First-principles data

crystal; symmetry; system; functional; remark; result
solid In2(C8H5F3NO)2(OtBu)4 (C8H5F3NO has SMILES [O-]C(=Cc1ccccn1)C(F)(F)F); -; molecular crystal, space group P21/c, 4 formula units per primitive cell, hypothetical packing copied from the Al analogue; rev-vdW-DF2; -; "density 1.578 g/cm³; lattice constant along the unique axis 20.905 Å"
solid Cr(hmds)2(tmeda); -; molecular crystal, space group C2/c, 4 formula units per primitive cell; rev-vdW-DF2; -; "density 1.154 g/cm³; lattice constant along the unique axis 8.570 Å"
solid Mg(C14H29N2Si)2 (C14H29N2Si has SMILES C[Si](C)(CN1CCCCC1)[N-]C1CCCCC1); -; molecular crystal in the P2/c structure, primitive cell of 4 formula units; rev-vdW-DF2; -; "density 1.151 g/cm³; lattice constant along the unique axis 10.099 Å"
cubic W; Im-3m; random substitution of tungsten by rhenium, concentration of 6.0 per 100 host sites; DFT (PBEsol); -; "density 19.7 g/cm³; volume change from the perfect crystal with as many sites (uncertain by 0.5 points or more) -0.4 %"
Mo; Im-3m; randomly placed Ga atoms on Mo sites, 12.0 per 100 lattice sites; DFT (PBEsol); -; "density 10.2 g/cm³; volume change from the perfect crystal with as many sites (uncertain by 0.5 points or more) -0.8 %"
hexagonal Zr4Al3; P6/mmm; disorder due to antisite defects, long-range atomic order 0.75, ordered limit 1, random limit 0; DFT (PBEsol); -; "density 5.43 g/cm³; volume change from the perfect crystal with as many sites (uncertain by 0.5 points or more) 1.1 %"
tetragonal (P42/nmc) ZrO2 with Y on 12.5% of the cation sites and compensating vacancies on 3.12% of the O sites; -; clamped to the polar phase's (001) plane at -2% biaxial strain, in its own lowest orientation, one quasi-random Zr28Y4O62 cell; r2SCAN+rVV10; -; "density 6.038 g/cm³; effective polar phonon frequency 257 cm-1"
solid Hf(C9H20N3)2Cl2 (C9H20N3 has SMILES CCN=C([N-]C(C)(C)C)N(C)C); -; molecular crystal (hypothetical), prototype: Zr analogue, space group: P21/c, f.u. per primitive cell: 4, disorder: approximated by an ordered model; rev-vdW-DF2; -; "density 1.628 g/cm³; lattice constant along the unique axis 12.038 Å"
tetragonal CuAl2; I4/mcm; random substitution of copper by platinum, 11.9 defects per 100 lattice sites, i.e. 36% of the Cu sublattice; DFT (PBEsol); -; "density 6.05 g/cm³; volume change from the perfect crystal with as many sites (uncertain by 0.5 points or more) 3.9 %"
solid FeNi2(acac)3(hfac)4; -; molecular crystal, space group P21, 2 formula units per primitive cell, an ordered model of a disordered crystal; rev-vdW-DF2; -; "density 1.837 g/cm³; lattice constant along the unique axis 20.657 Å"
cubic RuAl; Pm-3m; random substitution of aluminum by antimony, 25.0 defects per 100 lattice sites, i.e. 50% of the Al sublattice; DFT (PBEsol); -; "density 9.79 g/cm³; volume change from the perfect crystal with as many sites (uncertain by 0.5 points or more) 12.8 %"
solid Li2Pb2(OtBu)6; -; molecular crystal in the P21/c structure, primitive cell of 2 formula units; rev-vdW-DF2; -; "density 1.751 g/cm³; lattice constant along the unique axis 18.292 Å"
monoclinic (P21/c) Hf0.5Zr0.5O2 where Ta occupies 12.5% of the cation sites and N occupies 6.25% of the anion sites; -; σ = 0, single SQS configuration, Hf14Zr14Ta4O60N4; r2SCAN+rVV10; -; "density 8.328 g/cm³; effective polar phonon frequency 350 cm-1"
Ta; Im-3m; randomly placed Ni atoms on Ta sites, 3.0 per 100 lattice sites; DFT (PBEsol); -; "density 17.0 g/cm³; volume change from the perfect crystal with as many sites (uncertain by 0.5 points or more) -1.1 %"
orthorhombic TiSi2; Fddd; random substitution of silicon by argon, 6.2 defects per 100 lattice sites, i.e. 9% of the Si sublattice; DFT (PBEsol); many defects may have changed form on relaxing; "density 4.04 g/cm³; volume change from the perfect crystal with as many sites (uncertain by 0.5 points or more) 5.5 %"
amorphous Hf2Si2O5N2; -; over 5 cells of 110 atoms; r2SCAN+rVV10; a learned potential made the glass; density 6.20 g/cm³